Computed values

SiH2F2(a) → SiH2F(a) + F(a) on the Mo(321) facet | RPBE//rev-vdW-DF2 (remark: it probably has a faster way to split; further bonds break past the saddle) | forward activation barrier from the adsorbed reactant 0.29 eV | apparent activation energy relative to the gas-phase reactant -1.06 eV
reaction Ru(tmm)(CO)2* → Ru(CO)2* + tmm* on Ru(0001) precovered with 9.8 O per nm², 1.02 nm² cell, tmm: trimethylenemethane | optB88-vdW//rev-vdW-DF2 (remark: the same calculation in rev-vdW-DF2 missed its lab check on clean surfaces' barriers; the layer rearranges into a higher form than its reference, and a lower one may exist; the barrier may be too low, as DFT didn't follow the whole path; DFT didn't follow the whole path) | forward activation barrier from the adsorbed reactant 3.42 eV | reverse activation energy relative to the separately adsorbed products 4.00 eV | E_TS(covered) − E_TS(clean), both relative to the gas phase 4.19 eV
CH2C(a) → CHC(a) + H(a) on the Rh(211) facet | r2SCAN+rVV10//rev-vdW-DF2 (remark: the same calculation in rev-vdW-DF2 missed its lab check; the slab's lower magnetic state isn't used) | forward activation barrier from the adsorbed reactant 0.26 eV